DFT results

Formula & Space group & Case & Theory & Remark & Result \\
\hline
a-InGaZnO$_4$ (cooling rate 3 K/ps) & - & O atom (bonded to 1 In, 2 Ga and 1 Zn; to 1 In, 1 Ga and 1 Zn without the defect; 3.26 Å from the defect) at interstitial H (charge -1; as a hydroxyl; nearest metals Ga at 2.4 Å, In at 2.7 Å, Ga at 2.7 Å, In at 2.9 Å and Ga at 3.2 Å) & DFT-r2SCAN & such values missed their lab check; a learned potential made the glass; it may ionize in a larger cell; metals trap two of the electrons, and in HSE06 such forms are almost never as stable as charge +1 & quadrupole coupling C_Q of ¹⁷O -3.66 MHz; field-gradient asymmetry η 0.68 \\
amorphous InZnO_x (In/Zn = 1/3) & - & O atom (bonded to 4 Zn at 1.94 to 2.07 Å), sample 2, generated by quenching, no defect introduced & r²SCAN with semicore states & such values missed their lab check; a learned potential made the glass & quadrupole coupling C_Q of ¹⁷O -3.53 MHz \\
formation of the Pt(CO)$_2$⁺/Cl⁻ ion pair in electron collisions with free PtCl(CO)$_2$ molecules & - & - & B2GP-PLYP-D3(BJ)//ωB97X-D3(BJ) & not checked against measurements & thermochemical threshold energy at 0 K 7.59 eV \\
LaPd & Cmcm & r2SCAN-relaxed structure, a < c < b & r²SCAN + spin-orbit coupling & - & mean Fermi velocity 5.74 ×10⁵ m/s \\
Mo_W–H_ad complex in free-standing monolayer 2H-WS$_2$ & - & - & r²SCAN+rVV10 & a lower bound, as the guest's own compounds aren't counted; not checked against measurements & formation energy when neutral (W-rich, with Mo from bcc Mo and H from H2 gas) 1.41 eV; formation energy when neutral (S-rich, with Mo from bcc Mo and H from H2 gas) -1.13 eV \\
gaseous AlHBr2⁻ & - & doublet, anion of: dibromohydridoaluminium & ωB97X-D3(BJ) & - & Al-H distance 1.614 Å; Al-Br distance (center to ligand) 2.382 Å; Br-Al-Br angle 107 degrees; Br-Al-H angle 107 degrees \\
CHNC(CH$_3$)NC adsorbed on CoAl(110) exposing both Al and Co atoms & - & - & rev-vdW-DF2 & - & shortest bond from adsorbate C to surface Co 1.77 Å; shortest bond from adsorbate C to surface Al 2.44 Å; shortest bond from adsorbate N to surface Co 1.92 Å; longest C-N bond length within the adsorbate 1.37 Å; C-C bond length within the adsorbate 1.49 Å \\
Al–O bond cleavage in AlF$_2$(H$_2$O)-OAl(OH)$_2$(H$_2$O) (a cluster model of Al$_2$O$_3$) by F⁻ in aqueous solution & - & 3 extra explicit H2O, [etchant] = 1 M, incoming ligand coordinates to the metal first & ωB97M-V/SMD//B3LYP-D4 & this method missed its lab check; the change with temperature is unreliable; the metal has fewer neighbors than in many solids, so may react far more easily than its film; the metal may hold too few waters; ωB97M-V's barriers on metals are below measured ones; forms with a further bridge, which can be much lower, were left out & Gibbs energy barrier at 80 °C (largest rise from the reactants or any minimum reached first) 39.7 kJ/mol; log10 of the Eyring rate per bond in s⁻¹ (80 °C, 1 mol/L of etchant) 7.0 \\
WBr₄ + O⁻ channel of DEA to gaseous WOBr₄ & - & - & r²SCAN-D4//ωB97X-D3(BJ) & not checked against measurements & thermochemical threshold energy at 0 K 4.67 eV \\
amorphous In-Ga-Zn-O (In:Ga:Zn = 1:4:1) & - & O atom (bonded to 4 Ga; 2.53 Å from the defect) at interstitial H (charge -1; as H on metal; nearest metals Ga at 1.6 Å, Ga at 1.7 Å, Ga at 2.9 Å, Ga at 3.1 Å and Ga at 3.2 Å) & HSE06 on r²SCAN geometries & such values missed their lab check; a learned potential made the glass; usually not the lowest form at this charge & quadrupole coupling C_Q of ¹⁷O 3.87 MHz \\
gaseous OsI3 & - & name: osmium triiodide & binary-encounter-Bethe (BEB) theory on Hartree-Fock orbitals with an ωB97M-V threshold & not checked against measurements; Hartree-Fock's electronic state may differ from DFT's & total electron-impact ionization cross section at 10 eV 0.195 Å²; total electron-impact ionization cross section at 12 eV 1.69 Å²; total electron-impact ionization cross section at 15 eV 5.28 Å²; total electron-impact ionization cross section at 20 eV 10.4 Å²; total electron-impact ionization cross section at 30 eV 16.0 Å²; total electron-impact ionization cross section at 50 eV 19.5 Å² \\
decomposition of adsorbed CCHC(C)CO to adsorbed CCHCC and adsorbed CO on the Ru(10$\bar{1}$1) surface & - & - & optB88-vdW//rev-vdW-DF2 & not checked against measurements & reaction energy (each species adsorbed separately) -0.61 eV \\
reaction between surface-bound Ta(NH$_2$)F$_2$ and one hydrogen adatom to give Ta(NH$_2$)F and HF, both adsorbed, on the N-terminated (10$\bar{1}$1) face of epsilon-phase TaN & - & - & harmonic transition-state theory on optB88-vdW//rev-vdW-DF2 & the same calculation in rev-vdW-DF2 missed its lab check on barriers; freeing the products takes more than this barrier; a reactant or product has no intact minimum & log10 of the forward rate constant in s⁻¹ (200 °C, per site at unit coverages) -16.2; log10 of the forward rate constant in s⁻¹ (300 °C, per site at unit coverages) -11.0; log10 of the forward rate constant in s⁻¹ (400 °C, per site at unit coverages) -7.4 \\
ferroelectric HfO$_2$ (space group Pca2_1) doped with lanthanum at 12.5% of the cation sites in clusters of neighboring atoms and compensated by vacancies at 3.12% of the oxygen sites & - & zero stress, Hf$_{28}$La$_4$O$_{62}$ supercell, single domain, axis 1 ∥ long axis, axis 3 ∥ P (fluorite reference) & r²SCAN+rVV10 & the polar phase is strongly distorted; functionals disagree widely & clamped-ion piezoelectric constant e33 0.51 C/m²; internal-strain part of the piezoelectric constant e33 -1.51 C/m² \\
an isolated pair of neutral Ne and Ti atoms & - & lowest electronic state found, relative to the separate atoms & scalar-relativistic CCSD(T) & not checked against measurements & interaction energy (2.6 Å apart) 0.266 eV; interaction energy (2.8 Å apart) 0.178 eV \\
4H-SiC & P63mc & W on Si's site, on the 2a site with 4 C neighbours at a mean 1.88 Å, with the pure elements as reservoirs & DFT-HSE06 & a hybrid suits this metal reservoir poorly; not checked against measurements & formation energy with Fermi level in mid gap 4.49 eV; most stable charge with Fermi level in mid gap 1 e; formation energy with Fermi level at valence band top (charge +2) 1.89 eV; formation energy with Fermi level at valence band top (charge +1) 2.92 eV; formation energy with Fermi level at valence band top (charge 0) 4.61 eV; formation energy with Fermi level at valence band top (charge -1) 7.73 eV \\